At the transition-state theory on r²SCAN+rVV10 level, the reaction Si-C + HF → Si-F + H-C of one molecule with one Si-C bond in a-SiCN:H with 39 at.% H (modeled as Si36N22C28H54) (at one 1.92 Å bond picked for a low transition state, with the attacked Si bonded to 2 N and 2 C, and the leaving C to 1 H and 3 Si at angles of 93°, 102° and 146° to the bond) (remark: not checked against measurements; the glass is a bond-switching model; no tunnelling or back reaction) shows a log10 prefactor (s⁻¹, incl. ZPE term, 900 °C) of 12.5. At the transition-state theory on r²SCAN+rVV10 level, the reaction Si-CH3 + H2O → Si-OH + CH4 of one molecule with one Si-CH3 bond in Si27C18O45H54 model of organosilicate glass (SiCOH) with a methyl-to-silicon ratio of 2:3 (at one 1.83 Å bond picked as typical, with the attacked Si bonded to 3 O and 1 C, and the leaving C to 3 H and 1 Si at angles of 108°, 111° and 113° to the bond) (remark: not checked against measurements; the glass is a bond-switching model; no tunnelling or back reaction) shows a log10 prefactor (s⁻¹, incl. ZPE term, 900 °C) of 12.2.